{"formula": "Ca3P2", "sg": "C2/m", "case": "n-type carriers", "xc": "HSE06+SOC", "thermopower at 900 K for a doping level of 1e+18 cm⁻³ [uV/K]": -770, "thermopower at 900 K for a doping level of 1e+19 cm⁻³ [uV/K]": -572, "thermopower at 900 K for a doping level of 1e+20 cm⁻³ [uV/K]": -374, "thermopower at 900 K for a doping level of 1e+21 cm⁻³ [uV/K]": -179}
{"formula": "Ag2Ga2TeSe3", "sg": "C2", "xc": "r2SCAN and r2SCAN+rVV10", "ε(0)": 10.9}
{"formula": "CaAgP3O9", "sg": "P-1", "case": "electrons", "xc": "r2SCAN+SOC", "thermopower at 600 K for a doping level of 1e+18 cm⁻³ [uV/K]": -522, "thermopower at 600 K for a doping level of 1e+19 cm⁻³ [uV/K]": -325, "thermopower at 600 K for a doping level of 1e+20 cm⁻³ [uV/K]": -146, "thermopower at 600 K for a doping level of 1e+21 cm⁻³ [uV/K]": -34}
{"formula": "CTAS (Ca3Al3TaSi2O14)", "case": "n-type carriers", "xc": "r2SCAN+SOC", "remark": "The electrons are so heavy that they may hop rather than move in bands, which the calculation assumes", "thermopower at 300 K for a doping level of 1e+18 cm⁻³ [uV/K]": -777, "thermopower at 300 K for a doping level of 1e+19 cm⁻³ [uV/K]": -578, "thermopower at 300 K for a doping level of 1e+20 cm⁻³ [uV/K]": -380, "thermopower at 300 K for a doping level of 1e+21 cm⁻³ [uV/K]": -177}
{"formula": "rock-salt AgBr", "sg": "Fm-3m", "case": "holes", "xc": "r2SCAN+SOC", "remark": "The undoped crystal's own electrons and holes change the coefficient by 10 μV/K or more up to 10¹⁸ per cm³ at 900 K, and the second set's often at heavier doping and lower temperature too. Those values hang on the gap, and on giving electrons and holes the same relaxation time. r2SCAN usually makes a gap too narrow. HSE06 gives these bands a gap of 1.92 eV", "thermopower at 300 K for a doping level of 1e+18 cm⁻³ [uV/K]": 632, "thermopower at 300 K for a doping level of 1e+19 cm⁻³ [uV/K]": 437, "thermopower at 300 K for a doping level of 1e+20 cm⁻³ [uV/K]": 260, "thermopower at 300 K for a doping level of 1e+21 cm⁻³ [uV/K]": 137}
{"formula": "Ca2LuRuO6", "sg": "P21/c", "case": "at 600 K", "xc": "r2SCAN", "phonon thermal conductivity [W m⁻¹ K⁻¹]": 2.2, "phonon thermal conductivity of the isotopically pure crystal [W m⁻¹ K⁻¹]": 2.2, "lattice contribution to the thermal conductivity with 100 nm grains [W m⁻¹ K⁻¹]": 1.8, "thermal diffusivity due to phonons [mm²/s]": 0.69, "constant-volume heat capacity [MJ/(m³ K)]": 3.13, "heat-capacity-weighted mean anharmonic linewidth relative to frequency (%)": 5.2}
{"formula": "BiTeO4", "sg": "C2", "case": "T/K = 600", "xc": "r2SCAN", "size of cubic forces relative to harmonic forces in per cent for classical thermal motion": 19, "percentage share of four-phonon interactions in the scattering of heat-conducting phonons": 22, "tunnelling contribution as a percentage of thermal conductivity": 70}
{"formula": "YMgIn", "sg": "P-62m", "xc": "r2SCAN+SOC", "remark": "The undoped crystal's own electrons and holes change the coefficient by 10 μV/K or more up to 10²⁰ per cm³ at 300 K, up to 10²¹ at 600 K and up to 10²¹ at 900 K, and the second set's often at heavier doping and lower temperature too. Those values, of which some even have their sign reversed, hang on the overlap, and on giving electrons and holes the same relaxation time. r2SCAN can close a real gap. HSE06 gives these bands no gap", "σ_a/τ (undoped, 300 K) [×10¹⁸ per Ω m s]": 33, "σ_a/τ (undoped, 600 K) [×10¹⁸ per Ω m s]": 35, "σ_a/τ (undoped, 900 K) [×10¹⁸ per Ω m s]": 39, "intrinsic c-axis conductivity normalised by the relaxation time τ at 300 K [×10¹⁸ per Ω m s]": 96, "intrinsic c-axis conductivity normalised by the relaxation time τ at 600 K [×10¹⁸ per Ω m s]": 94, "intrinsic c-axis conductivity normalised by the relaxation time τ at 900 K [×10¹⁸ per Ω m s]": 95}
{"formula": "Hf3TiO8", "sg": "I-42m", "xc": "r2SCAN", "energy above hull (E_hull) [meV atom⁻¹]": 35, "cohesive energy [eV/atom]": 7.52, "crystal density [g/cm³]": 9.04, "formation energy E_f calculated with spin–orbit coupling (SOC) [eV/atom]": -3.643}
{"formula": "Sr3GeTe4", "sg": "Pmn2_1", "xc": "r2SCAN+rVV10", "averaged Sr self-IFC [N/m]": 66, "averaged Ge self-IFC [N/m]": 58, "averaged Te self-IFC [N/m]": 69}
{"formula": "Cr5B3", "sg": "I4/mcm", "case": "T/K = 300", "xc": "r2SCAN", "upper cut-off frequency enclosing 50% of the integrated spectral thermal conductivity κ(ω) [1/cm]": 150, "upper cut-off frequency enclosing 90% of the integrated spectral thermal conductivity κ(ω) [1/cm]": 210}
{"formula": "Sr2AgIn3", "sg": "Cm", "xc": "r2SCAN", "λ_e-ph": 0.43, "relative contribution of the three lowest phonon branches to λ [%]": 40, "superconducting transition temperature [K]": 0.24, "anisotropic superconducting transition temperature [K]": 0.27, "superconducting transition temperature from the McMillan formula [K]": 0.28, "superconducting transition temperature from the Allen–Dynes formula [K]": 0.28}